Computed values

Q: What does r²SCAN give for nickel zinc antimonide (Ni₅ZnSb) (P4/mmm, no. 123)?
A: The mean Bader charge on nickel atoms is -0.11 e, the mean Bader charge on zinc atoms is 0.31 e and the mean Bader charge on antimony atoms is 0.23 e.

Q: What does r2SCAN+U give for barium molybdenum fluoride (BaMo₂F₈) (Immm, no. 71)?
A: The mean Bader charge on barium atoms is 1.76 e, the mean Bader charge on molybdenum atoms is 2.18 e and the mean Bader charge on fluorine atoms is -0.76 e.

Q: What does r2SCAN+U+rVV10 give for manganese platinum oxide (Mn₃PtO₈) (R3̄m, no. 166)?
A: The mean Bader charge on manganese atoms is 1.99 e, the mean Bader charge on platinum atoms is 1.62 e and the mean Bader charge on oxygen atoms is -0.95 e.

Task: estimate the r²SCAN result for intermetallic ZrNb₃ (Immm, no. 71).
Answer: mean Bader charge on zirconium atoms 0.83 e and mean Bader charge on niobium atoms -0.28 e